Simulation summary

| compound | functional | remark | result |
|---|---|---|---|
| Pm-3m MgAu(100) on Pa-3 RuTe2(100) | r²SCAN+rVV10 | this method failed a lab check: work of separation | interface separation energy 1.36 J/m2 |
| Rh(111) on CaO(001) (rock salt structure) | r²SCAN+rVV10 | this method failed a lab check: a work of adhesion's change between two substrates | work of interfacial separation per unit area 1.17 J/m2; adhesion energy W_ad (capped at twice the metal's surface energy) 1.17 J/m2; Young's contact angle 124 ° |
| cubic MgAg(110)/orthorhombic BaPd(010) interface | r²SCAN+rVV10 | - | interface separation energy 1.09 J/m2; shortest interatomic distance across the interface 2.69 Å; Φ(MgAg) − Φ(BaPd) 2.06 eV |
| fcc Pt(100)/fcc Ag(100) interface, coincidence cell 4 | r²SCAN+rVV10 | - | interface separation energy 3.33 J/m2; shortest interatomic distance across the interface 2.67 Å; Φ(Pt) − Φ(Ag) 1.54 eV |
| β-W(110)/hexagonal WC(11-20) interface | r²SCAN+rVV10 | - | interface separation energy 5.70 J/m2; shortest interatomic distance across the interface 2.00 Å; Φ(W) − Φ(WC) -0.702 eV |
| orthorhombic SiS₂(010)/trigonal MgAl₂C₂(0001) interface | r²SCAN+rVV10 | - | interface separation energy 0.232 J/m2; shortest interatomic distance across the interface 3.02 Å; interface dipole -0.264 eV |
| rock-salt NiO(100)/cubic CdS(100) interface | r²SCAN+rVV10 | - | interface separation energy 0.889 J/m2; shortest interatomic distance across the interface 2.29 Å; interface dipole -0.0369 eV |
| cubic MgAl₂O₄(111)/rhombohedral AgScO₂(0001) interface | r²SCAN+rVV10 | - | interface separation energy 3.37 J/m2; shortest interatomic distance across the interface 1.79 Å; interface dipole -0.0432 eV |
| P-1 Nb2Se9(010) on P63/mmc MoS2(0001) | r²SCAN+rVV10 | - | interface separation energy 0.229 J/m2; shortest interatomic distance across the interface 3.27 Å; interface dipole -0.0738 eV |
| rhombohedral Sb(01-15)/grossite CaAl₄O₇(11-1) interface | r²SCAN+rVV10 | this method failed a lab check: work of separation | interface separation energy 0.389 J/m2 |
| bcc Na(100)/cubic LuRh₂(100) interface, coincidence cell 4 | r²SCAN+rVV10 | - | interface separation energy 1.54 J/m2; shortest interatomic distance across the interface 2.83 Å; Φ(Na) − Φ(LuRh₂) -1.83 eV |
| P-3m1 SiTe2(01-11) on Fm-3m PbSe(100), fit 2 | r²SCAN+rVV10 | this method failed a lab check: work of separation | interface separation energy 0.201 J/m2 |
| fcc Pt(111)/C40 TaGe₂(0001) interface | r²SCAN+rVV10 | - | interface separation energy 4.74 J/m2; shortest interatomic distance across the interface 2.52 Å; Φ(Pt) − Φ(TaGe₂) 1.25 eV |
| R-3c Ni3C(01-12) on Pnma NiSi(001) | r²SCAN+rVV10 | - | interface separation energy 4.18 J/m2; shortest interatomic distance across the interface 2.18 Å; Φ(Ni₃C) − Φ(NiSi) 0.00221 eV |
| Ni(111)/Al-terminated LiAlO₂(101) interface | r²SCAN+rVV10 | this method failed a lab check: a work of adhesion's change between two substrates | work of interfacial separation per unit area 1.61 J/m2; adhesion energy W_ad (capped at twice the metal's surface energy) 1.61 J/m2; Young's contact angle 110 ° |
| F-43m InSb(110) on F-43m GaP(110) | r²SCAN+rVV10 | - | interface separation energy 0.868 J/m2; shortest interatomic distance across the interface 2.51 Å; interface dipole -0.620 eV |
| Cr(110)/Sr₂TiO₄(001) interface | r²SCAN+rVV10 | this method failed a lab check: a work of adhesion's change between two substrates | work of interfacial separation per unit area 1.11 J/m2; adhesion energy W_ad (capped at twice the metal's surface energy) 1.11 J/m2; Young's contact angle 130 ° |
| WC-type ZrTe(10-10)/rhombohedral ZnCO₃(10-14) interface | r²SCAN+rVV10 | this method failed a lab check: work of separation | interface separation energy 0.328 J/m2 |
| tetragonal SnF₄(001)/cubic BaSnO₃(100) interface | r²SCAN+rVV10 | - | interface separation energy 0.519 J/m2; shortest interatomic distance across the interface 2.26 Å; interface dipole 1.18 eV |
| rhombohedral KNdTe₂(0001)/tetragonal SrWO₄(112) interface | r²SCAN+rVV10 | - | interface separation energy 0.296 J/m2; shortest interatomic distance across the interface 2.50 Å; interface dipole -0.635 eV |
| tetragonal V₈N(100)/rhombohedral Ba₂NF(10-14) interface | r²SCAN+rVV10 | this method failed a lab check: work of separation | interface separation energy 2.06 J/m2 |
| half-Heusler NbFeSb(110)/ferroelectric orthorhombic ZrO₂(110) interface | r²SCAN+rVV10 | - | interface separation energy 1.74 J/m2; shortest interatomic distance across the interface 1.93 Å; interface dipole 1.17 eV |
| fluorite-type NiSi₂(110)/monoclinic Pt₅Se₄(001) interface | r²SCAN+rVV10 | - | interface separation energy 1.60 J/m2; shortest interatomic distance across the interface 2.47 Å; Φ(NiSi₂) − Φ(Pt₅Se₄) -0.630 eV |
| Ti(0001)/KBr(001) interface | r²SCAN+rVV10 | this method failed a lab check: a work of adhesion's change between two substrates | work of interfacial separation per unit area 0.620 J/m2; adhesion energy W_ad (capped at twice the metal's surface energy) 0.618 J/m2; Young's contact angle 138 ° |